Simulation summary

Q: What does HSE06 hybrid DFT give for a Si-site vacancy close to the SiO2/Si0.25Ge0.75(001) interface with relaxed Si0.25Ge0.75 (8.0 Å into the Si0.25Ge0.75 from interface 1, at a site bonded to 3 Ge + 1 Si, Fermi level at the VBM of Si0.25Ge0.75, against Si) (remark: one site in one model; includes a wider rearrangement of the stack; not converged with the cell's size; not checked against measurements)?
A: The defect formation energy in charge state 0 is 3.26 eV, the defect formation energy in charge state -1 is 3.44 eV, the defect formation energy in charge state -2 is 3.80 eV and the defect formation energy in charge state -3 is 4.65 eV.

Q: What does optB88-vdW//rev-vdW-DF2 give for SiH2CH3 on amidinate-precovered (1.3 iPr-amd nm⁻²) Si-terminated CoSi2(111) (1.49 nm² cell, iPr-amd: N,N'-diisopropylacetamidinate) (remark: the same calculation in rev-vdW-DF2 missed its lab check on clean surfaces)?
A: The reaction energy to form it from the gases CH4, SiH4 and H2 is -0.34 eV.

Task: estimate the RPBE//rev-vdW-DF2 result for atomic H adsorbed on Ru(10-15) precovered with 1.2 chd per nm² (1.69 nm² cell, chd: 1,3-cyclohexadiene) (remark: the same calculation in rev-vdW-DF2 missed its lab check on clean surfaces).
Answer: ΔEf (vs. H2(g)) -0.50 eV

Q: What does RPBE//rev-vdW-DF2 give for Ta(CH3O)4(NH2)_ad on N-term. ε-TaN(10-11) (remark: the same calculation in rev-vdW-DF2 missed its lab check; a bond is so stretched that an adsorbate may be little more than its pieces; some starts fell apart, so it may be short-lived)?
A: The formation energy E_f with respect to solid tantalum and gaseous CH4, H2O, NH3 and H2 is 0.38 eV.

Task: estimate the HSE06 hybrid DFT result for V_Si near the SiO2/Si0.75Ge0.25(001) interface (Si0.75Ge0.25 pseudomorphic to Si) (2.2 Å into the Si0.75Ge0.25 from interface 1, at a site bonded to 1 Ge + 3 Si, Fermi level at the VBM of Si0.75Ge0.25, against Si) (remark: one site in one model; includes a wider rearrangement of the stack; the carrier is trapped on other atoms nearby; its rebonding leaves an atom further out short of a bond; not converged with the cell's size; not checked against measurements).
Answer: defect formation energy in charge state -1 2.69 eV

Task: estimate the optB88-vdW//rev-vdW-DF2 result for cyclo[C(CH3)CH2CH2CH2CH2] in the adsorbed state on the (210) facet of HfSi terminated by silicon (Miller indices for b < c < a) (remark: the same calculation in rev-vdW-DF2 missed its lab check).
Answer: energy of formation from CH4(g) and H2(g) 4.06 eV

Task: estimate the r2SCAN+rVV10//rev-vdW-DF2 result for Al(CH3)2 adsorbed on Al-terminated γ-TiAl(110) precovered with 4.4 N(CH3)2 per nm² (1.37 nm² cell) (remark: the same calculation in rev-vdW-DF2 missed its lab check on clean surfaces; the layer rearranges into a higher form than its reference, and a lower one may exist; the slab's lower magnetic state isn't used).
Answer: E_form (ref. Al(s), CH4(g), H2(g)) 0.75 eV

Task: estimate the r2SCAN meta-GGA result for Ge on Si's site near the interface of pseudomorphic Si0.75Ge0.25 on Si(001) (0.7 Å into the Si from interface 1, at a site bonded to 4 Si, Fermi level at the VBM of Si0.75Ge0.25, against Ge and Si) (remark: one site in one model; not checked against measurements).
Answer: defect formation energy in charge state 0 0.03 eV

Task: estimate the rev-vdW-DF2 result for AlF2 on Al-terminated Al3Ta(110) with 8.6 C atoms per nm² preadsorbed (1.4 nm² cell) (remark: this method missed its lab check on clean surfaces; the surface itself rearranges; the layer rearranges into a lower form than its reference; the layer has a lower arrangement that the search missed; may include a further rebuilding of the surface).
Answer: E_form (ref. Al(s), HF(g), H2(g)) -4.54 eV

Q: What does rev-vdW-DF2 give for SiH2CH3 adsorbed on Ru/Si-terminated CsCl-type RuSi(110) precovered with 2.1 tmm per nm² (0.97 nm² cell, tmm: trimethylenemethane) (remark: this method missed its lab check on clean surfaces)?
A: The reaction energy to form it from the gases CH4, SiH4 and H2 is -1.14 eV and the change in adsorption energy relative to the clean surface (positive = weaker binding) is 0.03 eV.

Task: estimate the DD-PBE0 result for self-trapped holes (a peroxide at charge +2) in amorphous Ga-Zn oxide (Ga:Zn = 1:1) (on atoms within a few Å of an O site at the top of the valence band, originally bonded to Ga at 1.85 Å, Zn at 1.92 Å, Zn at 2.04 Å, Fermi level at the conduction band minimum, against the perfect film) (remark: a learned potential made the glass; not checked against measurements, and a related check on crystals missed; one site in one model).
Answer: formation energy in charge state +2 5.19 eV

Q: What does optB88-vdW//rev-vdW-DF2 give for H adatom on Si-terminated PtSi(011) (axes b < a < c) at an F precoverage of 5.7 nm⁻² (1.58 nm² cell) (remark: the same calculation in rev-vdW-DF2 missed its lab check on clean surfaces; the surface itself rearranges; the layer rearranges into a lower form than its reference; an adsorbed state may be short-lived)?
A: The ΔEf (vs. H2(g)) is 0.09 eV and the change in adsorption energy relative to the clean surface (positive = weaker binding) is 0.73 eV.

Q: What does optB88-vdW//rev-vdW-DF2 give for CHCCHCH2CHC(ads) on Pt(111) (remark: the same calculation in rev-vdW-DF2 missed its lab check)?
A: The energy of formation from CH4(g) and H2(g) is 5.97 eV.

Task: estimate the HISS result for substitutional Ga on the As site near the interface of Al2O3 on cation-terminated In0.5Ga0.5As(001) (7.9 Å into the In0.5Ga0.5As from interface 2, the lower cation-terminated (001) face of In0.5Ga0.5As against Al2O3, at a site bonded to 2 Ga + 2 In, Fermi level at the VBM of In0.5Ga0.5As, against α-Ga and grey As) (remark: one site in one model; not converged with the cell's size; a hybrid's energy for a metal is a doubtful reference; not checked against measurements).
Answer: defect formation energy in charge state +2 2.78 eV

Q: What does r2SCAN+rVV10//rev-vdW-DF2 give for an adsorbed H atom on the Al-terminated RuAl(100) surface precovered with 5.6 Cl atoms/nm² (1.07 nm² cell) (remark: the same calculation in rev-vdW-DF2 missed its lab check on clean surfaces; the search may have missed a lower arrangement of the layer)?
A: The ΔEf (vs. H2(g)) is -0.50 eV and the change in adsorption energy relative to the clean surface (positive = weaker binding) is -0.40 eV.

Q: What does rev-vdW-DF2 give for CN on Al/Co-terminated CoAl(110) with 6.6 preadsorbed Al(CH3) per nm² (0.91 nm² cell) (remark: this method missed its lab check on clean surfaces; the program warned about an electronic state)?
A: The reaction energy to form it from the gases CH4, NH3 and H2 is 2.33 eV and the change in adsorption energy relative to the clean surface (positive = weaker binding) is 0.70 eV.

Q: What does HSE06 hybrid DFT give for P on C's site near the interface of SiO2 on the polar faces of 4H-SiC (1.2 Å into the 4H-SiC from interface 1, the Si face, (0001), of 4H-SiC against SiO2, at a site bonded to 4 Si, Fermi level at the VBM of 4H-SiC, against black P and graphite) (remark: one site in one model; includes a wider rearrangement of the stack; its depth differs with its charge; not checked against measurements)?
A: The defect formation energy in charge state -1 is 6.73 eV.

Task: estimate the r2SCAN meta-GGA result for interstitial O2 in amorphous In-Zn-O (In:Zn = 1:5) (at a site beside a void where it rests at charge 0 as a triplet O2 molecule, with O bonded to Zn at 2.26 Å, and O bonded to Zn at 2.24 Å, Fermi level at the conduction band minimum, against O2 gas) (remark: a learned potential made the glass; not checked against measurements, and a related check on crystals missed; without dispersion; one site in one model; in a larger cell the conduction band may take its electrons).
Answer: formation energy in charge state -2 0.07 eV

Task: estimate the HSE06+D3(BJ) result for a Mo vacancy near the amorphous HfO2/monolayer MoS2 interface (3.0 Å into the monolayer MoS2 from interface 1, at a site bonded to 6 S, Fermi level at the VBM of monolayer MoS2, against bcc Mo) (remark: one site in one model; the carrier is trapped on other atoms nearby; a hybrid's energy for a metal is a doubtful reference; not checked against measurements).
Answer: defect formation energy in charge state -1 8.85 eV

Task: estimate the optB88-vdW//rev-vdW-DF2 result for Al(CH2CHCH2)I on the Al-terminated (100) surface of NiAl (remark: the same calculation in rev-vdW-DF2 missed its lab check).
Answer: formation energy ΔEf with respect to solid aluminum and gaseous CH4, HI and H2 -0.51 eV

Q: What does r2SCAN meta-GGA give for F interstitial in amorphous Ga-Zn-O (Ga:Zn = 2:1) (at a site where it rests at charge -1 as a fluoride ion, with F bonded to Ga at 1.89 Å, Zn at 2.16 Å, Fermi level at the conduction band minimum, against ½F2) (remark: a learned potential made the glass; not checked against measurements; one site in one model)?
A: The formation energy in charge state -1 is -3.26 eV.

Task: estimate the HISS result for H_i close to the Si(110)–SiO2 boundary (0.3 Å into the Si from interface 1, bonded to 1 Si at charge +1, bonded to 1 Si at charge -1, Fermi level at the VBM of Si, against H2 molecules) (remark: one site in one model; its rebonding leaves an atom further out short of a bond; not checked against measurements).
Answer: defect formation energy in charge state 0 1.48 eV

Q: What does HSE06 hybrid DFT give for interstitial H near the interface of SiO2 on relaxed Si0.5Ge0.5(001) (0.3 Å into the Si0.5Ge0.5 from interface 1, bonded to 2 Si at charge +1, bonded to 1 Si at charge -1, Fermi level at the VBM of Si0.5Ge0.5, against H2 molecules) (remark: one site in one model; not checked against measurements)?
A: The defect formation energy in charge state +1 is 0.68 eV, the defect formation energy in charge state 0 is 1.44 eV and the defect formation energy in charge state -1 is 1.80 eV.

Q: What does HISS give for V_O near the a-La2O3/a-SiO2 interface (0.5 Å into the amorphous La2O3 from interface 1, at a site bonded to 2 La + 1 Si, Fermi level at the VBM of amorphous La2O3, against O2 molecules) (remark: one site in one model; not checked against measurements)?
A: The defect formation energy in charge state 0 is 5.87 eV.

Task: estimate the rev-vdW-DF2 result for NH2 adsorbed on F-precovered Mo(321) with 10.8 F atoms per nm² (1.11 nm² cell) (remark: this method missed its lab check on clean surfaces).
Answer: energy of formation from NH3(g) and H2(g) -0.72 eV and change in adsorption energy relative to the clean surface (positive = weaker binding) 1.00 eV

Q: What does HSE06 hybrid DFT give for N substituting for O near the interface of SiO2 on Si3N4 (5.2 Å into the amorphous SiO2 from interface 2, at a site bonded to 2 Si, Fermi level at the VBM of amorphous Si3N4, against N2 molecules and O2 molecules) (remark: one site in one model; not converged with the cell's size; not checked against measurements)?
A: The defect formation energy in charge state -1 is 6.14 eV.

Task: estimate the HISS result for H_i close to the Si(111)–Si3N4 boundary (1.3 Å into the amorphous Si3N4 from interface 2, bonded to 1 N at charge +1, bonded to 1 N at charge -1, Fermi level at the VBM of Si, against H2 molecules) (remark: one site in one model; not checked against measurements).
Answer: defect formation energy in charge state +1 -0.47 eV

Q: What does r2SCAN+rVV10//rev-vdW-DF2 give for atomic H on Al-terminated Al3Ti(110) with 17.1 H per nm² preadsorbed (1.4 nm² cell) (remark: the same calculation in rev-vdW-DF2 missed its lab check on clean surfaces; the search may have missed a lower arrangement of the layer)?
A: The ΔEf (vs. H2(g)) is -0.09 eV and the change in adsorption energy relative to the clean surface (positive = weaker binding) is 0.10 eV.

Task: estimate the rev-vdW-DF2 result for Ni(CO) on the Al-terminated (10-11) surface of Ni2Al3 (remark: this method missed its lab check).
Answer: formation energy ΔEf with respect to solid nickel and gaseous CH4, H2O and H2 0.78 eV

Task: estimate the optB88-vdW//rev-vdW-DF2 result for adsorbed CH3CH2O on the iridium (111) surface already bearing 1.9 methylcyclopentadienyl groups per square nanometer (1.61 nm² cell) (remark: the same calculation in rev-vdW-DF2 missed its lab check on clean surfaces).
Answer: reaction energy to form it from the gases CH4, H2O and H2 1.43 eV

Task: estimate the DD-PBE0 result for interstitial F in a non-crystalline In-Ga-Zn mixed oxide (In:Ga:Zn = 1:4:1 by moles of metal) (at a site where it rests at charge -1 as a fluoride ion, with F bonded to Ga at 1.84 Å, Ga at 2.19 Å, Fermi level at the conduction band minimum, against ½F2) (remark: a learned potential made the glass; not checked against measurements; one site in one model; includes a lasting rearrangement of the glass).
Answer: formation energy in charge state -1 -3.74 eV

Task: estimate the RPBE//rev-vdW-DF2 result for SiH3 on Si-terminated NbSi2(10-12) with 16.3 F atoms per nm² preadsorbed (1.53 nm² cell) (remark: the same calculation in rev-vdW-DF2 missed its lab check on clean surfaces; the surface itself rearranges; the layer rearranges into a higher form than its reference, and a lower one may exist; the layer has a lower arrangement that the search missed; may include a further rebuilding of the surface).
Answer: energy of formation from SiH4(g) and H2(g) 1.24 eV and change in adsorption energy relative to the clean surface (positive = weaker binding) 1.64 eV